HSE06-D3(BJ) on r²SCAN+rVV10 geometries predicts that a monolayer of SnSe2 atop a polar Al2Se3 monolayer isostructural with α-In2Se3 (1×1 overlayer on a 1×1 polar substrate strained to fit, tetrahedral side up, substrate P↑ (toward SnSe2)) (remark: not checked against measurements) has an electrostatic potential step (vacuum above minus below) of 1.814 V.